First-principles data

Q: What does HSEsol give for a (110) surface slab of GaCoSc2 (~9 Å thick) (remark: not the ground state)?
A: The net magnetic moment is 0.2 μB per atom.

Q: What does TASK give for the (11-20) facet of RhKF6 in R-3m, no. 166 (film thickness 11.3 Å)?
A: The net magnetic moment is 0.2 μB per atom.